{"compound": "HfSi₃C₂Ge₂", "space_group": "P3m1", "method": "PET-OMAD-S (machine-learned potential)", "remark": "without LO-TO splitting", "top optical phonon [cm⁻¹]": 794}
{"compound": "GaAlAsSb", "space_group": "R3m", "method": "DFT (PBE)", "energy of formation [eV per atom]": -0.23}
{"compound": "Ba₂RbPCl₂", "space_group": "P6̄m2", "method": "PET-OMat-S (machine-learned potential)", "elastic constant C44 [GPa]": 7.96}
{"compound": "TaMnIrAl", "space_group": "F-43m", "method": "DFT-LDA", "energy of formation [eV per atom]": -0.58}